AlN(10-10), with one NH2 on each top Al and one H on each top N, band of the antisymmetric N-H stretch of weakly hydrogen-bonded NH2 bonded to Al (6 modes per cell) at the reacting site before the step N-H* + HfCl4 → N-HfCl3* + HCl, 0.9 nm² cell
functional: r2SCAN+rVV10
mean length of the bonds involved in the stretch: 1.013 Å
Cartesian interatomic force constant along the bond: 41.3 eV/Å²

clean Si(111)-2×2 with adatoms, band of the antisymmetric Si-H stretch of SiH2 bonded to two Si (one mode per cell) at the reacting site after the step Si2H6(g) → Si2H5* + H* (at an adatom and the nearest rest atom (bare Si and bare Si)), simulation cell of 1.5 nm²
functional: r2SCAN+rVV10
remark: the product may have lower forms
mean length of the bonds involved in the stretch: 1.491 Å
Cartesian interatomic force constant along the bond: 16.1 eV/Å²

β-phase Si3N4 (0001) surface with areal densities of 6.0 NH2/nm² and 6.0 NH/nm², band of the symmetric C-H stretch of CH2 bonded to C and Si (one mode per cell) at the reacting site after the step N-H* + Si(nPr)Cl3 → N-Si(nPr)Cl2* + HCl, simulation cell of 1.5 nm²
functional: rev-vdW-DF2
remark: the product may have lower forms
mean length of the bonds involved in the stretch: 1.108 Å

OH-terminated amorphous SiO2 (4.1 OH nm⁻²), band of the O-H stretch of OH bonded to Si (2 modes per cell) at the reacting site before the step O-H* + SiMe3(NMe2) → O-SiMe2(NMe2)* + CH4, simulation cell of 1.5 nm²
functional: r2SCAN+rVV10
remark: one small patch, and a learned potential made the glass
mean length of the bonds involved in the stretch: 0.959 Å
Cartesian interatomic force constant along the bond: 50.8 eV/Å²

HfO2(-111) (monoclinic, hydroxylated, terminal OH 2.3/nm², bridging OH 2.3/nm²), band of the Mo-C stretch of C bonded to Mo and O (one mode per cell) at the reacting site after the step Mo(CO)6 → Mo(CO)5* + CO, simulation cell of 1.3 nm²
functional: PBEsol
remark: the product may have lower forms
mean length of the bonds involved in the stretch: 1.963 Å

(OH + H)/Ge(100)-(2×1) with one pair on every dimer and all pairs oriented alike along the row, band of the antisymmetric C-H stretch of CH3 bonded to N (the highest in wavenumber of 3 such; one mode per cell) at the reacting site after the step O-H* + Hf(NEtMe)4 → O-Hf(NEtMe)3* + HNEtMe, simulation cell of 1.3 nm²
functional: PBEsol
remark: the product may have lower forms
mean length of the bonds involved in the stretch: 1.103 Å

hydroxylated α-Al2O3(0001) slab bearing 15.3 bridging OH per square nanometer of surface, band of the C-H stretch of CH3 bonded to O (one mode per cell) at the reacting site after the step O-H* + Hf(OMe)4 → O-Hf(OMe)3* + MeOH, simulation cell of 1.4 nm²
functional: rev-vdW-DF2
remark: the product may have lower forms
mean length of the bonds involved in the stretch: 1.109 Å

clean Si0.5Ge0.5(001)-2×1, band of the Si-Si stretch of SiH3 bonded to Si (mixed with the motion of the slab's own bonds; one mode per cell) at the reacting site after the step SiH4(g) → SiH3* + H* (at the two atoms of one dimer (bare Si and bare Si)), simulation cell of 2.5 nm²
functional: rev-vdW-DF2
remark: the product may have lower forms
mean length of the bonds involved in the stretch: 2.343 Å

GaN(0001) with OH and H2O coadsorbed in a 3:1 ratio and occupying all top-layer Ga sites, band of the Ga-O stretch of OH2 bonded to Ga (mixed with the torsion of OH bonded to Ga; 3 modes per cell), simulation cell of 1.0 nm²
functional: r2SCAN+rVV10
remark: the slab has an unscreened polarization field
mean length of the bonds involved in the stretch: 1.944 Å
Cartesian interatomic force constant along the bond: 7.9 eV/Å²
participation of the named motion in the band: 49 %

clean Si0.25Ge0.75(001)-2×1, band of the Si-Si stretch of SiH bonded to two Cl and Si (mixed with the motion of the slab's own bonds; symmetric Si-Cl stretch of Cl bonded to Si; one mode per cell) at the reacting site after the step SiH2Cl2(g) → SiHCl2* + H* (at the two atoms of one dimer (bare Si and bare Si)), simulation cell of 2.5 nm²
functional: PBEsol
remark: the product may have lower forms
mean length of the bonds involved in the stretch: 2.326 Å

OH-terminated amorphous Ta2O5 (4.7 OH nm⁻²), band of the O-H stretch of OH bonded to two Ta (the lower in wavenumber of 2 such; one mode per cell), simulation cell of 1.3 nm²
functional: r2SCAN+rVV10
remark: one small patch, and a learned potential made the glass
mean length of the bonds involved in the stretch: 0.966 Å
Cartesian interatomic force constant along the bond: 47.4 eV/Å²

4H-SiC(0001), with one H on each top Si atom, band of the Si-H stretch of SiH bonded to three C (4 modes per cell) at the reacting site before the step Si-H* + SiMe3(NMe2) → Si-SiMe3* + HNMe2, 1.0 nm² cell
functional: PBEsol
mean length of the bonds involved in the stretch: 1.505 Å